Calculated properties

Formula  System  Functional  Remark  Result
non-crystalline CaMgSi2O6  one H2O molecule, at one cell's lowest site, centred 2.16 Å from the nearest atom of the undisturbed glass, closest contact H to O 1.51 Å  rev-vdW-DF2 on r2SCAN+rVV10 geometries  not checked against measurements; a learned potential made the glass; bonds of the glass change; for the intact gas, which may also react with the glass  binding energy of the dissolved species in the host (free gas as zero, negative if bound) -0.85 eV
CH3/Al-terminated Al3Ti(110) with an Cl precoverage of 10.0 nm⁻²  1.4 nm² cell  rev-vdW-DF2  the surface itself rearranges; the layer rearranges into a lower form than its reference; an adsorbed state may be short-lived; may include a further rebuilding of the surface  Bader charge on the adsorbate (net) -0.67 e; change in surface work function after adsorption 0.09 eV; upper end of the adsorbate's harmonic vibrational spectrum 3044 1/cm
single Co adatom on Mo(110) with 0.25 ML Au substituted into the top layer  -  RPBE  the same calculation in r2SCAN+rVV10 missed its lab check on metal adatoms; functionals disagree on its spin; the added element's arrangement is assumed  E_ad, free-atom reference (negative for exothermic adsorption) -3.899 eV
amorphous indium zinc oxide with an atomic In:Zn ratio of 1:1  O atom (bonded to 4 Zn at 1.92 to 2.01 Å), defect-free, quenched sample 5  r2SCAN with semicore states  such values missed their lab check; a learned potential made the glass  nuclear quadrupole coupling constant C_Q of ¹⁷O -2.71 MHz
α-Ge  Sn at a substitutional site paired with an interstitial H atom, at the measured lattice, charge 0, spin 1/2, about C3v symmetry, nucleus: Ge with 4 Ge at 2.45 Å, 6.26 Å from the atom with the most spin, mean of 3 alike  PBEsol on HSE06 geometries  this charge is never the stable one; not a gapped ground state in this method; sensitive to the k-mesh; the isotropic part lacks core polarization  a_iso(⁷³Ge) -2.05 MHz; ⁷³Ge anisotropic hf coupling A_aniso (A∥ = A_iso + 2A_aniso) -0.29 MHz
α-cristobalite SiO2(101) surface with 4.9 single silanol groups/nm²  reaction B-O-H* + Ti(OMe)4 → B-O-Ti(OMe)3* + MeOH (next cycle's ligand exchange; following O-H* + BCl3 → O-BCl2* + HCl and then O-BCl2* + H2O → O-BCl(OH)* + HCl and then O-BCl(OH)* + H2O → O-B(OH)2* + HCl; the grafted B is bonded to one O of the surface), 1.63 nm² cell  HSE06-D3(BJ)//r2SCAN+rVV10  -  vacuum-referenced LUMO level of the slab after the step and desorption of any gaseous product -2.01 eV
Si DB (O_3 back-bonds) with added F near the SiO2/Si(111) interface  4.8 Å into the amorphous SiO2 from interface 2  HISS  one site in one model; the site was built around H, so may be tight; a lower structure may be missing; not checked against measurements  ΔE_pass (molecular F2 reference, E_F at Si midgap, negative if exothermic) -6.45 eV; ΔE_rxn for passivation (HF in, 1/2 H2 out, E_F at Si midgap, neg. = exothermic) -3.41 eV
previously adsorbate-free (110) face of rutile-structure SnO2 in which 2 bromine atoms take the place of each of 2.3 oxygen atoms per nm²  removal of one surface atom as SnBr4(g), 1.29 nm² cell  r2SCAN+rVV10  not checked against measurements; an upper bound; sensitive to the slab's thickness  minimum removal energy over the sites sampled, any ligands coming from the surface 8.72 eV
bare amorphous Al2O3  surface Al atom (bonded to 3 O, and to N of the adsorbate; 0.2 Å below the adsorbate-free surface's top heavy atom) beside intact adsorbed HNMe2, coverage 0.90 per nm²  r2SCAN+rVV10  one small patch, and a learned potential made the glass  min. Al-O bond distance 1.70 angstrom; maximum Al–O bond length 1.80 angstrom; surface–adsorbate Al–N bond length 1.99 angstrom
rutile TiO2 with 1 Ti replaced by Gd and 1 by Ta in a supercell of 16 formula units  lowest arrangement found, stress-free, space group Cm  DD-PBE0 on r2SCAN+rVV10 geometries  not checked against measurements; the rutile cell can't hold a distortion that may lower it; 4f levels left out  computed band gap 3.08 eV
diffusion of the pair of substitutional Si and a vacancy on Ta sites along the (10-12) twin boundary in WC-type TaN  -  r²SCAN  not checked against measurements  ΔE_m ([1-210]) 3.49 eV; ΔE_m ([10-1-1]) 4.13 eV
low-density amorphous InGaZnO4 (5.53 g/cm³)  O atom (bonded to 1 In and 2 Ga; to 1 In, 2 Ga and 1 Zn without the defect; 3.14 Å from the defect) at an O vacancy (charge 0; the missing O was bonded to 2 In and 2 Ga; nearest metals Ga at 1.8 Å, In at 1.9 Å, Ga at 2.4 Å, In at 2.6 Å and Ga at 3.4 Å)  r²SCAN  not checked against measurements; a learned potential made the glass; with the core hole its sign may differ  initial-state contribution to the O 1s binding energy shift from the average over O atoms in the defect-free film -0.61 eV; defect-induced initial-state shift in the O 1s binding energy of the same atom -0.19 eV
amorphous In-Ga oxide (In:Ga = 1:1)  In atom (bonded to 5 O; 3.95 Å from the defect) at interstitial H (charge -1; as H on metal; nearest metals Ga at 1.5 Å, Ga at 2.6 Å, Ga at 2.9 Å, In at 2.9 Å and Ga at 3.0 Å)  HSE06 on r2SCAN geometries  such values missed their lab check, which had only other elements; a learned potential made the glass; usually not the lowest form at this charge; includes a lasting rearrangement of the glass  ¹¹⁵In nuclear quadrupole coupling constant (C_Q) 190 MHz
interstitial O near the a-ZrO2/a-Al2O3 interface  2.7 Å into the amorphous ZrO2 from interface 1, bonded to 1 Al + 1 O at charge +2, bonded to 3 Al at charge -2  HSE06  one site in one model; its depth differs with its charge  total spin magnetic moment (q = -1) 1 μB; nearest-neighbour distance of the O atom (O–Al), q = -1 1.816 angstrom; partial charge of the oxygen atom from intrinsic atomic orbitals, charge state -1 -0.65 e; Hirshfeld spin population of the most spin-polarized atom, O, charge state -1 0.55 μB
the reaction Ni(C2H4)Cl* → NiCl* + C2H4* on Al-terminated NiAl(100)  -  rev-vdW-DF2  this method missed its lab check  activation energy from the adsorbed reactant 0.58 eV
(0001)-oriented wurtzite-phase ZnO, surface-hydroxylated to 5.6 bridging OH groups/nm²  surface Zn atom (bonded to 3 O, and to N of the adsorbate; 1.1 Å below the adsorbate-free surface's top heavy atom) beside the adsorbed product of the step O-In(NMe2)2* + H2O → O-In(NMe2)(OH)* + HNMe2 (earlier: In(NMe2)3 monomer binds at O-H and loses NMe2 as HNMe2), coverage 0.92 per nm²  HSE06 ΔSCF on r2SCAN+rVV10 geometries  its lab check passed, but had no case like this; the slab has an unscreened polarization field; the slab's own field lowers the top's lines by roughly 0.2 eV against the substrate's; its calibration, in a metal, may not carry over; the product may have lower forms  binding energy E_b of the zinc 2p3/2 level with respect to the vacuum level of the surface without adsorbates (calibrated to one measured line) 1024.35 eV